{"formula": "Zn5HgS6", "sg": "#1", "xc": "GLLB-SC", "hole mass (harmonic mean over directions) [m_e]": 0.528}
{"formula": "SrSbS4", "sg": "#2", "xc": "MACE-MPA-0 (machine-learned potential)", "volume [Å³/atom]": 26.9}
{"formula": "Ge3Si3C4", "sg": "#44", "xc": "PET-OMat-S (machine-learned potential)", "volume [Å³/atom]": 13.1}
{"formula": "V2MnSn5Si", "sg": "#5", "xc": "SCAN", "density of states within about 0.2 eV of the Fermi level [states/eV per atom]": 0.509, "spin polarisation near the Fermi level [%]": -7.24, "largest spin moment on one atom [μB]": 3.634}
{"formula": "VSiSe", "sg": "#129", "xc": "r2SCAN+rVV10", "density [g/cm³]": 5.246, "mean distance to the nearest neighbour [Å]": 2.492, "lattice constant a [Å]": 3.335, "lattice constant c [Å]": 8.995, "mean distance from the V site to its 8 nearest neighbours [Å]": 2.560}
{"formula": "mitrofanovite Pt3Te4", "xc": "vdW-DF3-opt1", "density of states within about 0.2 eV of the Fermi level [states/eV per atom]": 0.330}
{"formula": "Fe5CoNi", "sg": "#160", "xc": "r²SCAN", "density of states within about 0.2 eV of the Fermi level [states/eV per atom]": 0.852, "spin polarisation near the Fermi level [%]": -70.58, "largest spin moment on one atom [μB]": 2.743}
{"formula": "Sc2AuSi3", "sg": "#187", "xc": "PET-MAD-S 1.6 (machine-learned potential)", "remark": "doubtful: it relaxed to a cell whose proportions differ from the given one's by over 8%", "shear modulus (Hill average) [GPa]": 32.31, "Young's modulus (Hill average) [GPa]": 86.26, "Poisson's ratio (Hill average)": 0.335, "longitudinal speed of sound in a polycrystal [km/s]": 4.728, "transverse speed of sound in a polycrystal [km/s]": 2.356, "elastic Debye temperature [K]": 302.3}